Simulation summary

At the MACE-MPA-0 (machine-learned potential) level, TiCoSi in P6̄2m shows a volume of 13 Å³ per atom.
At the r2SCAN level, Y4Pt4SnGe3 in P-43m (remark: doubtful: the cell and its end members may not have kept one structure) shows an energy of mixing from YPtSn and YPtGe in the F-43m structure of 10.36 meV/atom.
According to r2SCAN, HfMoN₂ in P6̄m2 has a density of states within about 0.2 eV of the Fermi level of 0.575 states/eV per atom and a mean Fermi velocity of 2.826 10⁵ m/s.
According to PBE, the (112̄0) facet of AuSbTe₂ in R3m (4.1 Å thin film) has a mean distance to the nearest neighbour of 2.702 Å, a distance between the film's outermost nuclei of 2.456 Å and a shortest distance between two atoms of 2.660 Å.
According to LDA, CsK2Cl3 in C2/m (remark: doubtful: the cell and its end members may not have kept one structure) has an energy of mixing from KCl and CsCl in the Pm-3m structure of 33.91 meV/atom.
At the PBEsol level, Ti₃NiSi₄ in Pmc2₁ shows a density of states within about 0.4 eV of the Fermi level of 0.555 states/eV per atom.
At the PBEsol level, the (010) facet of Ag₂CuAl in Cm (5.9 Å thin film) shows a density of states within about 0.2 eV of the Fermi level of 0.267 states/eV per atom.
At the revPBE level, Hf₃Mo₂WC₃N₃ in P31m (remark: doubtful: it includes the strain energy of another functional's geometry) shows an energy of mixing from HfMoCN and HfWCN in the P3m1 structure of -1.496 meV/atom.
According to vdW-DF-C09, a freestanding sheet of ReAg₂Cl₆ in R3̄ (1L nanosheet) has an ionization energy of 6.3 eV.
According to PBE, Ti substituting for Al in In2Ga3AlN6 in P3m1 (1 in 4) (remark: doubtful) has a net spin moment of the cell of 0.127 μB and a largest spin moment on one atom of 0.108 μB.
According to PBE, a neutral vacancy on the Si sublattice in ZrCuSiP in P4/nmm (32 atoms/cell) has a density of states within about 0.4 eV of the Fermi level of 0.218 states/eV per atom.
At the PBEsol level, the (112̄0) facet of ordered In₀.₅Al₀.₅P₀.₅Sb₀.₅ in P3m1 (8.5 Å thin film) shows an ionization energy of 5.2 eV.